At the r²SCAN+rVV10 level, DyNiAl2 (space group Cmcm) shows a ħω_p (max) of 4.76 eV and a ratio of the largest to the intermediate principal plasma frequency of 1.3. At the r²SCAN+rVV10 level, Tb₃ZrS₆ (space group #58) shows a ħω_p (max) of 3.08 eV and a ratio of the largest to the intermediate principal plasma frequency of 3.3.